Relaxed structures from a DFT study of interstitial C near the interface of SiO2 on 4H-SiC(11-20)

They can include metastable forms and reference structures, such as a clean host or a free molecule. Learned potentials proposed many of the starting structures, and made any amorphous part.

A periodic cell (C81H4O57Si106, charge +1, net moment 1 μB), relaxed in r2SCAN:
248
Lattice="10.6618 0 0 0 10.0772 0 0.455 0.5969 26.1351" pbc="T T T"
C 8.101 2.126 0.509
Si 2.797 0.164 0.603
C 2.821 2.083 0.573
C 4.551 7.084 0.643
Si 6.343 7.634 0.638
C 6.411 9.531 0.596
Si 8.112 0.225 0.691
Si 1.017 2.638 0.744
Si 6.329 2.735 0.749
Si 4.575 5.195 0.696
C 10.051 7.234 0.727
C 1.08 9.524 0.742
C 0.932 4.538 0.752
C 6.34 4.607 0.798
Si 9.923 5.367 0.761
Si 1.173 7.682 0.867
Si 5.434 0.16 2.138
Si 9.018 2.745 2.114
Si 0.116 0.176 2.206
C 5.457 2.048 2.243
C 0.114 2.058 2.243
Si 3.694 2.671 2.165
C 3.686 4.557 2.223
Si 1.915 5.176 2.247
C 7.284 7.118 2.198
Si 3.716 7.717 2.225
Si 9.051 7.789 2.211
C 3.662 9.62 2.183
C 9.002 9.675 2.217
C 9.036 4.636 2.254
Si 7.256 5.234 2.284
C 1.974 7.048 2.357
Si 2.789 0.163 3.734
Si 8.096 0.232 3.728
C 2.79 2.054 3.729
C 8.129 2.123 3.707
C 4.642 7.093 3.73
Si 6.381 7.745 3.72
C 6.336 9.628 3.703
Si 1.008 2.683 3.758
Si 6.345 2.69 3.766
C 1.014 4.553 3.773
C 6.363 4.577 3.798
Si 4.599 5.19 3.753
Si 9.911 5.237 3.789
C 9.915 7.138 3.791
Si 1.037 7.728 3.824
C 1.011 9.62 3.776
Si 1.998 5.111 5.225
C 2.09 6.966 5.207
Si 5.454 0.161 5.278
Si 10.725 0.243 5.264
C 5.471 2.046 5.311
C 0.114 2.129 5.308
Si 3.693 2.637 5.283
Si 9.002 2.74 5.284
C 3.737 4.515 5.305
C 9.027 4.638 5.334
Si 7.235 5.231 5.321
C 7.215 7.122 5.282
Si 3.786 7.709 5.263
Si 8.943 7.805 5.254
C 3.666 9.591 5.288
C 8.959 9.684 5.268
Si 8.101 0.206 6.839
C 2.764 2.032 6.833
C 8.127 2.099 6.835
C 4.599 7.083 6.843
C 9.773 7.325 6.845
Si 6.364 7.734 6.843
C 6.337 9.617 6.83
C 0.814 9.674 6.842
Si 2.727 10.182 6.835
Si 1.006 2.709 6.863
Si 6.347 2.689 6.853
C 6.368 4.582 6.864
C 1.068 4.715 6.872
Si 4.598 5.178 6.854
Si 9.893 5.301 6.859
Si 1.502 7.026 6.888
C 0.329 8.251 6.879
Si 10.724 0.239 8.428
C 5.467 2.047 8.394
C 10.776 2.129 8.42
Si 3.691 2.636 8.383
Si 9 2.734 8.389
C 3.743 4.512 8.401
C 9.031 4.633 8.385
Si 7.24 5.229 8.408
C 7.217 7.119 8.404
Si 3.788 7.708 8.426
Si 8.95 7.799 8.443
C 3.661 9.588 8.378
C 8.961 9.675 8.409
Si 5.451 10.237 8.38
Si 2.004 5.105 8.524
C 2.099 6.958 8.562
C 2.784 2.049 9.915
C 8.118 2.097 9.934
C 6.376 4.577 9.946
Si 9.918 5.228 9.938
C 4.631 7.089 9.948
C 9.925 7.122 9.91
Si 1.036 7.733 9.938
C 0.999 9.626 9.917
C 6.327 9.626 9.936
Si 2.781 10.234 9.931
Si 8.094 10.282 9.947
Si 1.009 2.684 9.987
Si 6.34 2.691 9.952
C 1.026 4.559 9.988
Si 4.609 5.192 9.955
Si 6.375 7.738 9.958
C 5.442 2.072 11.494
C 10.769 2.076 11.53
Si 3.667 2.679 11.455
Si 9.003 2.703 11.482
C 3.699 4.564 11.477
C 9.045 4.591 11.468
Si 1.935 5.217 11.517
Si 7.266 5.213 11.487
C 1.923 7.112 11.478
C 7.296 7.11 11.465
Si 3.704 7.713 11.458
Si 9.059 7.747 11.482
C 3.667 9.602 11.469
C 8.997 9.634 11.465
Si 5.43 10.257 11.477
Si 10.775 10.256 11.494
C 2.735 2.038 12.932
C 4.65 7.039 12.923
C 8.083 2.056 13.007
C 6.382 4.577 13.034
Si 4.6 5.162 13.031
Si 9.954 5.24 12.995
C 9.957 7.123 13.02
Si 1.074 7.749 13.039
Si 6.386 7.744 12.979
C 0.993 9.624 13.024
C 6.3 9.635 13.004
Si 2.759 10.236 13.012
Si 8.078 10.236 13.009
Si 1.018 2.727 13.089
Si 6.33 2.694 13.058
C 1.083 4.625 13.075
Si 3.857 7.684 14.426
Si 3.567 2.597 14.463
Si 8.972 2.739 14.461
C 9.038 4.618 14.496
Si 7.288 5.306 14.52
C 7.261 7.165 14.521
C 3.717 9.526 14.501
C 8.983 9.564 14.486
Si 10.692 10.223 14.534
C 5.356 2.043 14.584
C 10.716 2.041 14.606
C 3.725 4.501 14.61
Si 1.994 5.33 14.631
C 2.075 7.21 14.553
Si 9.019 7.709 14.552
Si 5.445 10.226 14.605
H 8.491 9.942 15.392
H 2.863 2.08 15.651
O 4.758 7.263 15.757
O 3.057 9.48 15.827
O 5.464 2.694 15.899
O 6.435 5.006 15.878
O 0.96 5.056 15.853
Si 10.014 5.316 15.943
O 9.704 6.928 15.87
O 0.558 9.468 15.88
O 6.198 9.468 15.855
O 8.44 2.344 15.976
O 0.328 2.434 16.012
Si 4.986 4.288 16.017
Si 6.294 7.821 15.999
Si 1.78 8.409 15.986
Si 9.67 2.804 16.965
O 9.59 4.425 17.239
O 4.346 4.621 17.445
O 6.944 7.48 17.445
O 1.652 7.597 17.362
O 9.664 2.052 18.356
Si 7.166 8.126 18.932
Si 4.551 4.264 19.002
Si 1.733 7.781 18.965
O 8.612 8.873 18.975
O 5.855 9.061 19.144
O 3.318 8.003 19.22
O 4.032 2.777 19.272
O 6.119 4.326 19.363
O 0.64 8.916 19.363
O 3.673 10.404 19.622
O 1.392 6.462 19.848
Si 9.303 2.099 19.93
O 3.728 5.278 19.924
Si 4.404 9.011 19.853
Si 9.84 9.201 20.006
Si 3.296 1.734 20.232
O 1.71 2.019 20.227
O 7.75 2.435 20.166
O 7.196 7.088 20.163
O 9.689 0.651 20.484
O 10.154 3.2 20.743
Si 6.872 3.691 20.651
Si 2.451 5.693 20.814
Si 0.982 2.977 21.306
O 7.746 4.856 21.333
O 1.719 4.405 21.438
O 9.724 8.378 21.383
O 4.607 8.638 21.411
Si 7.177 6.338 21.596
O 3.709 1.777 21.793
O 5.797 3.251 21.752
O 3.016 6.61 22.031
O 5.657 6.339 22.169
Si 4.415 7.357 22.378
Si 4.994 2.201 22.653
O 1.009 2.279 22.781
O 8.108 6.986 22.75
Si 8.988 8.339 22.811
O 5.899 0.916 22.965
O 7.995 9.57 23.125
Si 7.189 0.657 23.899
O 8.075 2.022 23.917
O 4.423 7.89 23.903
O 4.536 2.884 24.035
O 10.043 3.775 24.038
O 10.135 8.272 23.96
Si 0.857 3.123 24.146
O 2.222 4.014 24.334
O 7.589 4.562 24.421
Si 8.642 3.304 24.721
Si 3.639 3.664 25.104
O 7.448 7.426 25.449
Si 3.965 8.355 25.361
Si 10.302 8.985 25.388
O 6.47 10.473 25.363
O 4.318 5.093 25.519
Si 7.769 5.802 25.479
O 0.97 9.958 25.515
O 3.87 9.994 25.472
O 9.15 10.119 25.516
O 0.753 2.448 25.624
H 6.011 2.887 25.726
O 9.377 5.661 25.666
O 2.477 7.746 25.694
H 1.908 5.525 26.01

A periodic cell (C81H4O57Si106, charge +1, net moment 1 μB), relaxed in r2SCAN:
248
Lattice="10.6618 0 0 0 10.0772 0 0.455 0.5969 26.1351" pbc="T T T"
C 8.078 2.09 0.492
Si 2.778 0.132 0.581
C 2.799 2.054 0.567
C 4.53 7.052 0.635
Si 6.319 7.6 0.626
C 6.392 9.496 0.571
Si 8.09 0.189 0.661
Si 0.996 2.612 0.741
Si 6.306 2.702 0.738
Si 4.55 5.164 0.691
Si 9.898 5.33 0.747
C 10.027 7.199 0.7
C 1.056 9.49 0.686
C 0.909 4.506 0.75
C 6.314 4.572 0.787
Si 1.153 7.644 0.838
Si 0.094 0.147 2.137
Si 5.417 0.127 2.116
Si 8.994 2.707 2.101
C 0.092 2.029 2.237
C 5.437 2.016 2.234
Si 3.674 2.644 2.159
C 3.662 4.527 2.218
C 9.004 4.598 2.238
C 7.246 7.086 2.191
Si 3.695 7.686 2.215
Si 9.022 7.749 2.187
C 3.648 9.591 2.159
C 8.981 9.635 2.176
Si 1.889 5.134 2.253
Si 7.225 5.202 2.275
C 1.959 7.003 2.325
Si 2.77 0.142 3.7
Si 8.081 0.172 3.69
C 2.772 2.034 3.725
C 8.107 2.065 3.696
C 4.588 7.074 3.749
C 9.892 7.09 3.745
Si 6.351 7.711 3.727
C 1.003 9.578 3.654
C 6.313 9.595 3.688
Si 0.989 2.65 3.769
Si 6.324 2.662 3.756
C 0.993 4.526 3.79
C 6.327 4.551 3.79
Si 4.555 5.173 3.756
Si 9.888 5.186 3.771
Si 1.016 7.685 3.767
Si 10.743 0.132 5.146
Si 5.422 0.15 5.249
C 8.963 9.605 5.218
C 0.107 2.022 5.324
C 5.443 2.041 5.307
Si 3.66 2.654 5.28
Si 8.997 2.673 5.263
C 3.675 4.54 5.308
C 8.996 4.552 5.303
Si 1.902 5.153 5.3
Si 7.219 5.191 5.308
C 1.921 7.027 5.28
C 7.225 7.088 5.284
Si 3.678 7.696 5.276
Si 8.994 7.707 5.266
C 3.638 9.588 5.27
C 0.936 9.462 6.608
Si 8.084 0.187 6.738
C 2.761 2.036 6.847
C 8.125 2.072 6.844
Si 6.33 2.687 6.843
Si 4.559 5.202 6.839
Si 9.886 5.178 6.826
C 9.889 7.05 6.801
C 4.562 7.101 6.83
Si 1.015 7.617 6.776
Si 6.338 7.723 6.815
C 6.319 9.615 6.804
Si 2.733 10.212 6.812
Si 0.999 2.672 6.867
C 1.008 4.562 6.868
C 6.337 4.573 6.855
C 10.585 9.666 7.643
C 9.139 9.538 8.136
Si 9.023 7.653 8.343
C 5.45 2.077 8.399
Si 3.667 2.698 8.38
Si 8.977 2.759 8.405
C 3.678 4.59 8.392
C 9.002 4.622 8.394
Si 1.907 5.233 8.404
Si 7.22 5.222 8.385
C 1.895 7.141 8.381
C 7.232 7.111 8.363
Si 3.681 7.74 8.369
C 3.644 9.631 8.39
Si 5.452 10.263 8.358
C 10.782 2.262 8.534
Si 10.777 0.537 9.012
C 2.794 2.11 9.94
C 8.125 2.104 9.947
Si 6.335 2.714 9.949
C 6.358 4.601 9.94
Si 4.581 5.231 9.933
Si 9.914 5.254 9.935
C 4.591 7.131 9.901
C 9.919 7.154 9.918
Si 6.378 7.745 9.907
Si 1.031 7.771 9.946
C 6.409 9.641 9.885
Si 8.191 10.302 9.949
C 1.046 4.677 9.989
Si 2.837 10.296 9.979
Si 1.052 2.833 10.06
C 1.076 9.669 10.192
C 7.287 7.142 11.446
Si 3.726 7.753 11.447
C 5.464 2.101 11.503
Si 3.689 2.724 11.474
Si 9.013 2.741 11.503
C 3.708 4.606 11.484
C 9.043 4.624 11.471
Si 7.26 5.242 11.476
Si 1.952 5.282 11.524
C 1.942 7.168 11.486
Si 9.06 7.769 11.478
C 3.733 9.645 11.487
C 9.042 9.663 11.499
Si 5.496 10.29 11.475
C 10.789 2.137 11.582
Si 10.818 10.31 11.674
C 4.663 7.077 12.92
C 2.755 2.077 12.951
C 8.104 2.089 13.027
C 6.393 4.609 13.036
Si 4.613 5.199 13.033
Si 9.965 5.276 12.999
C 9.969 7.16 13.019
Si 6.4 7.774 12.972
C 6.335 9.666 13.013
Si 2.805 10.275 13.044
Si 8.104 10.27 13.039
Si 6.349 2.728 13.068
Si 1.042 2.78 13.138
C 1.1 4.674 13.085
Si 1.093 7.787 13.062
C 1.037 9.662 13.153
Si 3.873 7.715 14.428
Si 3.592 2.635 14.481
Si 8.991 2.776 14.482
C 9.054 4.653 14.502
Si 7.304 5.339 14.518
C 7.279 7.197 14.514
C 3.75 9.557 14.521
C 9.014 9.6 14.518
C 5.379 2.076 14.595
C 3.743 4.538 14.617
Si 2.01 5.368 14.646
C 2.092 7.244 14.569
Si 9.036 7.741 14.557
Si 5.474 10.257 14.619
Si 10.723 10.261 14.636
C 10.74 2.083 14.658
H 8.495 9.959 15.415
H 2.885 2.12 15.669
O 4.775 7.292 15.756
O 3.064 9.524 15.83
O 5.485 2.731 15.907
O 6.452 5.043 15.878
O 0.972 5.084 15.862
O 9.721 6.962 15.873
O 6.23 9.493 15.862
O 8.443 2.389 15.99
Si 5.005 4.325 16.024
Si 10.027 5.35 15.953
Si 6.313 7.843 15.997
Si 1.8 8.438 16.014
O 0.566 9.497 15.986
O 0.332 2.482 16.063
Si 9.66 2.849 16.997
O 9.589 4.472 17.254
O 6.958 7.484 17.436
O 1.694 7.585 17.365
O 4.361 4.65 17.45
O 9.629 2.085 18.376
Si 7.173 8.118 18.93
Si 4.55 4.25 19.001
Si 1.746 7.759 18.971
O 8.616 8.868 18.967
O 5.862 9.048 19.149
O 3.984 2.776 19.239
O 3.327 7.987 19.238
O 6.121 4.266 19.355
O 0.646 8.888 19.358
O 3.685 10.396 19.603
O 1.402 6.431 19.838
O 3.751 5.27 19.936
Si 4.41 9.004 19.86
Si 9.294 2.085 19.956
Si 9.846 9.183 19.998
O 7.203 7.061 20.142
Si 3.279 1.72 20.211
O 1.69 1.986 20.219
O 7.739 2.388 20.217
O 9.711 0.634 20.475
Si 6.86 3.657 20.664
O 10.148 3.187 20.764
Si 2.459 5.67 20.815
Si 0.982 2.951 21.308
O 7.736 4.831 21.322
O 1.734 4.373 21.427
O 9.713 8.351 21.366
O 4.605 8.634 21.419
Si 7.167 6.314 21.578
O 3.695 1.767 21.769
O 5.771 3.247 21.762
O 3.007 6.599 22.028
O 5.645 6.319 22.138
Si 4.41 7.341 22.372
Si 4.971 2.18 22.648
O 8.092 6.962 22.733
O 1.008 2.25 22.779
Si 8.97 8.314 22.791
O 5.879 0.895 22.942
O 7.977 9.547 23.095
Si 7.169 0.63 23.877
O 8.052 1.995 23.898
O 4.431 7.857 23.899
O 10.116 8.235 23.935
O 4.503 2.846 24.032
O 10.022 3.738 24.023
Si 0.837 3.093 24.145
O 2.197 3.99 24.332
O 7.565 4.53 24.407
Si 8.62 3.274 24.709
Si 3.614 3.636 25.102
O 6.451 10.436 25.337
O 7.428 7.391 25.438
Si 3.951 8.322 25.352
Si 10.286 8.951 25.36
O 4.296 5.064 25.511
Si 7.745 5.767 25.47
O 0.963 9.914 25.458
O 3.859 9.962 25.453
O 9.139 10.091 25.486
O 0.732 2.418 25.621
H 5.986 2.849 25.717
O 9.354 5.62 25.651
O 2.461 7.709 25.666
H 1.892 5.499 26.015

A periodic cell (C81H4O57Si106, charge +2), relaxed in r2SCAN:
248
Lattice="10.6618 0 0 0 10.0772 0 0.455 0.5969 26.1351" pbc="T T T"
C 8.104 2.122 0.498
Si 2.803 0.168 0.589
C 2.826 2.086 0.566
C 4.552 7.087 0.642
Si 6.341 7.633 0.631
C 6.417 9.528 0.584
Si 8.117 0.224 0.676
Si 1.023 2.643 0.737
Si 6.332 2.735 0.734
Si 4.573 5.198 0.688
Si 9.924 5.363 0.747
C 10.053 7.23 0.72
C 1.087 9.522 0.733
C 0.935 4.54 0.756
C 6.339 4.606 0.788
Si 1.177 7.679 0.86
Si 5.444 0.161 2.119
Si 9.023 2.741 2.092
Si 0.124 0.183 2.189
C 5.462 2.048 2.235
C 0.12 2.066 2.24
Si 3.698 2.679 2.152
C 3.687 4.561 2.22
C 9.029 4.631 2.242
C 7.272 7.118 2.2
Si 3.72 7.721 2.221
Si 9.047 7.779 2.199
C 3.672 9.626 2.174
C 9.015 9.665 2.202
Si 1.914 5.173 2.256
Si 7.251 5.233 2.272
C 1.983 7.043 2.354
Si 2.791 0.178 3.709
Si 8.125 0.206 3.702
C 2.793 2.069 3.722
C 8.134 2.096 3.694
Si 6.35 2.695 3.747
Si 6.38 7.738 3.73
C 1.018 9.618 3.747
C 6.357 9.625 3.697
Si 1.015 2.691 3.76
C 1.018 4.571 3.798
C 6.352 4.582 3.792
Si 4.58 5.207 3.752
Si 9.914 5.226 3.767
C 4.615 7.106 3.757
C 9.915 7.129 3.767
Si 1.038 7.727 3.796
Si 5.428 0.179 5.218
Si 9.026 2.72 5.235
Si 0.139 0.188 5.28
C 0.129 2.07 5.312
C 5.461 2.07 5.295
Si 3.682 2.696 5.263
C 3.693 4.582 5.303
C 9.019 4.588 5.301
Si 1.92 5.202 5.309
Si 7.239 5.215 5.307
C 1.933 7.096 5.328
C 7.253 7.112 5.295
Si 3.709 7.723 5.281
Si 9.017 7.729 5.288
C 3.683 9.613 5.255
C 9.007 9.635 5.298
Si 7.95 0.302 6.618
Si 2.849 0.176 6.8
C 2.808 2.065 6.825
C 8.111 2.132 6.798
Si 1.033 2.688 6.837
Si 6.316 2.722 6.835
Si 4.569 5.217 6.842
Si 9.93 5.159 6.821
C 4.588 7.111 6.839
C 9.948 7.057 6.805
Si 1.065 7.706 6.846
Si 6.362 7.724 6.819
C 1.077 9.607 6.803
C 6.284 9.62 6.796
C 1.039 4.566 6.863
C 6.348 4.597 6.855
Si 0.432 0.204 8.393
C 10.802 2.045 8.405
C 5.465 2.079 8.394
Si 3.68 2.695 8.376
Si 9.013 2.684 8.384
C 3.694 4.581 8.391
C 9.032 4.577 8.393
Si 1.921 5.2 8.404
Si 7.229 5.192 8.396
C 1.924 7.102 8.401
C 7.267 7.111 8.382
Si 9.095 7.407 8.391
Si 3.705 7.727 8.377
C 9.524 9.246 8.388
C 3.683 9.62 8.379
C 8.488 9.972 8.377
Si 5.438 10.266 8.377
C 2.801 2.06 9.915
C 6.354 4.596 9.944
Si 4.575 5.214 9.938
C 4.594 7.107 9.907
Si 6.368 7.723 9.939
C 8.105 2.129 9.964
Si 1.029 2.689 9.975
Si 6.312 2.721 9.957
C 1.045 4.566 9.952
Si 9.936 5.157 9.964
C 9.956 7.052 9.974
Si 1.068 7.707 9.957
C 1.07 9.611 9.982
C 6.279 9.62 9.954
Si 2.843 10.25 9.957
Si 7.946 0.297 10.139
C 5.443 2.075 11.503
C 10.775 2.089 11.526
Si 3.667 2.691 11.465
Si 9.012 2.716 11.518
C 3.701 4.569 11.477
C 9.034 4.585 11.486
Si 1.937 5.207 11.507
Si 7.253 5.213 11.491
C 1.94 7.1 11.483
C 7.279 7.111 11.459
Si 3.713 7.71 11.459
Si 9.044 7.728 11.49
C 3.673 9.601 11.498
C 9.001 9.63 11.46
Si 5.408 10.262 11.522
Si 10.788 10.275 11.504
C 2.736 2.042 12.937
C 4.652 7.041 12.923
C 8.087 2.053 13.023
C 6.382 4.577 13.037
Si 4.599 5.163 13.037
Si 9.955 5.241 13.009
C 9.952 7.126 13.023
Si 1.076 7.747 13.043
Si 6.384 7.742 12.989
C 0.988 9.625 13.029
C 6.305 9.636 13.02
Si 2.754 10.241 13.034
Si 8.08 10.236 13.046
Si 1.021 2.733 13.098
Si 6.331 2.698 13.075
C 1.082 4.628 13.07
Si 3.856 7.684 14.431
Si 3.568 2.601 14.474
Si 8.977 2.741 14.482
C 9.039 4.618 14.505
Si 7.289 5.305 14.529
C 7.263 7.164 14.524
C 3.714 9.527 14.516
C 8.99 9.56 14.503
C 5.357 2.045 14.596
C 10.721 2.042 14.615
C 3.726 4.503 14.612
Si 1.996 5.332 14.634
C 2.073 7.211 14.553
Si 9.021 7.704 14.567
Si 5.442 10.227 14.629
Si 10.698 10.225 14.551
H 8.496 9.938 15.407
H 2.857 2.077 15.655
O 0.961 5.051 15.85
O 4.76 7.257 15.752
O 3.064 9.469 15.842
O 5.456 2.696 15.908
O 6.434 5.002 15.879
O 9.709 6.925 15.876
O 0.567 9.467 15.888
O 6.201 9.462 15.865
O 8.445 2.341 15.989
O 0.332 2.435 16.017
Si 4.982 4.292 16.031
Si 10.018 5.313 15.958
Si 6.295 7.813 16.012
Si 1.783 8.4 16.004
Si 9.677 2.797 16.984
O 9.595 4.419 17.249
O 4.339 4.634 17.449
O 6.952 7.462 17.446
O 1.646 7.579 17.367
O 9.677 2.038 18.366
Si 7.171 8.113 18.938
Si 4.545 4.272 19.011
Si 1.731 7.777 18.974
O 8.615 8.862 18.967
O 5.858 9.044 19.133
O 3.313 8.016 19.209
O 3.996 2.797 19.27
O 6.118 4.314 19.353
O 0.636 8.913 19.357
O 3.706 10.415 19.615
Si 9.304 2.087 19.94
O 3.742 5.303 19.928
O 1.395 6.46 19.859
Si 4.409 9.009 19.851
Si 9.837 9.191 20.005
Si 3.292 1.731 20.231
O 1.701 1.987 20.23
O 7.751 2.428 20.155
O 7.201 7.079 20.168
O 9.679 0.636 20.492
Si 6.873 3.683 20.644
O 10.156 3.188 20.751
Si 2.456 5.688 20.823
Si 0.987 2.96 21.305
O 7.747 4.845 21.328
O 1.735 4.384 21.425
O 9.72 8.358 21.376
O 4.607 8.626 21.406
Si 7.179 6.326 21.6
O 5.796 3.245 21.743
O 3.703 1.78 21.792
O 3.014 6.601 22.045
O 5.659 6.328 22.172
Si 4.418 7.348 22.378
Si 4.992 2.198 22.646
O 1.013 2.269 22.784
O 8.11 6.973 22.758
Si 8.988 8.327 22.806
O 5.895 0.911 22.958
O 7.996 9.56 23.12
Si 7.189 0.651 23.884
O 8.076 2.015 23.907
O 4.434 7.887 23.902
O 4.541 2.884 24.031
O 10.045 3.772 24.031
O 10.14 8.266 23.953
Si 0.858 3.119 24.142
O 2.22 4.015 24.333
O 7.587 4.556 24.414
Si 8.643 3.3 24.703
Si 3.641 3.668 25.092
O 7.452 7.426 25.448
Si 3.968 8.355 25.353
Si 10.311 8.981 25.375
O 6.476 10.47 25.355
O 4.317 5.097 25.514
Si 7.77 5.801 25.465
O 0.98 9.954 25.508
O 3.877 9.994 25.463
O 9.162 10.117 25.509
O 0.754 2.449 25.625
H 6.011 2.877 25.718
O 9.378 5.659 25.654
O 2.482 7.743 25.691
H 1.918 5.531 26.019

A periodic cell (C81H4O57Si106, charge +2), relaxed in r2SCAN:
248
Lattice="10.6618 0 0 0 10.0772 0 0.455 0.5969 26.1351" pbc="T T T"
C 8.083 2.09 0.487
Si 2.785 0.136 0.575
Si 8.096 0.191 0.647
C 2.805 2.054 0.563
C 4.535 7.053 0.633
Si 6.323 7.601 0.617
C 6.398 9.497 0.564
Si 1.003 2.612 0.73
Si 6.312 2.703 0.727
C 0.914 4.506 0.746
Si 4.555 5.165 0.681
Si 9.903 5.329 0.736
C 10.034 7.198 0.695
C 1.066 9.488 0.688
C 6.32 4.573 0.779
Si 1.159 7.642 0.831
Si 5.422 0.13 2.106
Si 0.1 0.151 2.131
Si 3.681 2.647 2.149
Si 8.999 2.707 2.087
C 0.099 2.031 2.233
C 5.443 2.017 2.23
C 3.668 4.529 2.214
C 9.008 4.596 2.232
Si 1.895 5.135 2.244
C 7.251 7.087 2.187
Si 3.701 7.688 2.208
Si 9.026 7.747 2.173
C 3.654 9.592 2.159
C 8.99 9.635 2.167
Si 7.23 5.202 2.264
C 1.966 7.003 2.323
Si 2.786 0.148 3.697
Si 8.081 0.174 3.664
C 2.778 2.037 3.723
C 8.111 2.063 3.692
Si 6.328 2.665 3.747
Si 4.559 5.176 3.748
C 4.592 7.077 3.748
C 9.898 7.086 3.737
Si 6.356 7.71 3.717
C 1.017 9.575 3.663
C 6.319 9.596 3.684
Si 0.997 2.653 3.757
C 0.998 4.529 3.788
C 6.331 4.553 3.785
Si 9.892 5.182 3.76
Si 1.02 7.681 3.756
Si 10.731 0.136 5.114
Si 5.435 0.157 5.241
Si 8.995 7.697 5.246
C 8.969 9.598 5.197
C 0.113 2.015 5.316
C 5.447 2.046 5.305
Si 3.664 2.661 5.272
Si 8.998 2.669 5.253
C 3.678 4.548 5.305
C 8.998 4.546 5.299
Si 1.905 5.152 5.296
Si 7.219 5.189 5.301
C 1.927 7.043 5.282
C 7.229 7.088 5.281
Si 3.692 7.702 5.273
C 3.654 9.594 5.275
C 0.957 9.489 6.645
Si 8.083 0.189 6.691
C 2.767 2.044 6.845
C 8.123 2.063 6.846
Si 6.326 2.69 6.843
Si 4.56 5.204 6.838
Si 9.888 5.162 6.818
C 9.897 7.037 6.787
C 4.567 7.105 6.831
Si 1.016 7.58 6.777
Si 6.343 7.723 6.81
C 6.337 9.616 6.813
Si 2.776 10.231 6.821
Si 1.001 2.666 6.861
C 1.01 4.557 6.865
C 6.34 4.578 6.855
C 10.622 9.712 7.595
C 9.277 9.509 8.011
Si 9.035 7.61 8.327
Si 5.463 0.196 8.367
C 5.451 2.085 8.402
Si 3.665 2.703 8.384
Si 8.966 2.766 8.407
C 3.678 4.595 8.393
C 8.997 4.627 8.392
Si 1.906 5.225 8.404
Si 7.216 5.228 8.386
C 1.894 7.14 8.381
C 7.24 7.131 8.363
Si 3.687 7.742 8.37
C 3.656 9.633 8.392
C 10.76 2.24 8.511
Si 10.625 0.533 9.076
C 2.784 2.109 9.935
C 6.353 4.616 9.941
Si 4.575 5.239 9.938
Si 9.907 5.25 9.941
C 4.593 7.139 9.902
C 9.909 7.16 9.917
Si 6.381 7.752 9.918
C 6.414 9.651 9.896
C 8.112 2.136 9.966
Si 6.317 2.733 9.958
Si 1.042 2.818 10.047
C 1.036 4.67 9.981
Si 1.03 7.758 9.958
Si 2.815 10.296 9.969
Si 8.148 0.286 10.075
C 1.045 9.655 10.158
C 5.454 2.109 11.507
Si 3.676 2.727 11.478
Si 9.01 2.757 11.525
C 3.701 4.609 11.484
C 9.038 4.634 11.479
Si 7.252 5.248 11.486
Si 1.944 5.275 11.527
C 7.281 7.147 11.453
C 1.937 7.163 11.487
Si 3.721 7.755 11.452
Si 9.05 7.768 11.492
C 3.714 9.648 11.482
C 9.033 9.663 11.542
Si 5.476 10.3 11.493
C 10.781 2.131 11.573
Si 10.814 10.302 11.683
C 4.656 7.081 12.922
C 2.748 2.079 12.954
C 8.096 2.096 13.038
C 6.386 4.614 13.039
Si 4.605 5.202 13.04
Si 9.961 5.281 13.012
C 9.964 7.164 13.026
Si 6.391 7.778 12.984
C 6.322 9.673 13.023
Si 6.34 2.735 13.079
Si 1.036 2.78 13.141
C 1.092 4.673 13.085
Si 1.089 7.786 13.071
Si 2.799 10.279 13.052
Si 8.088 10.279 13.081
C 1.033 9.662 13.154
Si 3.867 7.718 14.435
Si 3.583 2.639 14.488
Si 8.985 2.783 14.497
C 9.048 4.658 14.509
Si 7.297 5.343 14.528
C 7.272 7.201 14.52
C 3.741 9.559 14.527
C 9.006 9.602 14.543
C 5.37 2.079 14.603
C 3.736 4.541 14.621
C 2.086 7.244 14.571
Si 9.029 7.744 14.573
Si 5.462 10.261 14.635
Si 10.718 10.264 14.646
C 10.733 2.085 14.66
Si 2.006 5.369 14.653
H 8.502 9.957 15.452
H 2.871 2.119 15.671
O 4.769 7.292 15.758
O 3.056 9.524 15.833
O 5.472 2.733 15.912
O 6.444 5.043 15.881
O 0.965 5.084 15.863
O 9.718 6.963 15.879
O 6.222 9.495 15.87
O 8.439 2.39 16
Si 4.995 4.329 16.037
Si 10.023 5.352 15.966
Si 6.306 7.845 16.01
Si 1.795 8.435 16.026
O 0.563 9.496 15.988
O 0.328 2.486 16.061
Si 9.66 2.847 17.008
O 9.586 4.471 17.261
O 6.957 7.482 17.44
O 1.69 7.576 17.368
O 4.35 4.655 17.458
O 9.638 2.077 18.381
Si 7.174 8.119 18.936
Si 4.548 4.242 19.009
Si 1.75 7.75 18.978
O 8.619 8.865 18.963
O 5.861 9.05 19.146
O 3.995 2.76 19.227
O 3.333 7.973 19.232
O 6.12 4.265 19.352
O 0.65 8.883 19.357
O 3.669 10.383 19.601
O 1.403 6.424 19.843
Si 4.409 8.998 19.857
Si 9.295 2.077 19.962
O 3.745 5.249 19.952
Si 9.85 9.177 19.997
O 7.203 7.064 20.149
Si 3.279 1.714 20.203
O 1.692 1.996 20.212
O 7.739 2.383 20.21
O 9.712 0.625 20.479
Si 6.863 3.655 20.659
O 10.144 3.179 20.772
Si 2.455 5.663 20.826
Si 0.981 2.947 21.308
O 7.74 4.827 21.318
O 1.723 4.373 21.445
O 9.714 8.339 21.361
O 4.608 8.627 21.416
Si 7.17 6.308 21.579
O 3.696 1.764 21.762
O 5.777 3.244 21.76
O 3.008 6.595 22.035
O 5.649 6.312 22.143
Si 4.414 7.335 22.368
Si 4.973 2.175 22.638
O 8.096 6.952 22.74
O 1.012 2.238 22.779
Si 8.974 8.304 22.786
O 5.879 0.888 22.938
O 7.982 9.539 23.096
Si 7.17 0.624 23.866
O 8.056 1.989 23.895
O 4.44 7.856 23.897
O 10.124 8.231 23.931
O 4.507 2.839 24.028
O 10.028 3.736 24.021
Si 0.841 3.086 24.138
O 2.198 3.987 24.335
O 7.566 4.526 24.402
Si 8.623 3.271 24.694
Si 3.62 3.635 25.09
Si 3.957 8.323 25.343
Si 10.293 8.949 25.35
O 6.456 10.436 25.334
O 7.434 7.392 25.435
O 4.3 5.062 25.507
Si 7.75 5.768 25.456
O 0.97 9.914 25.464
O 3.865 9.962 25.453
O 9.147 10.089 25.48
O 0.735 2.414 25.619
O 9.358 5.621 25.644
H 5.989 2.844 25.712
O 2.469 7.708 25.664
H 1.898 5.497 26.01
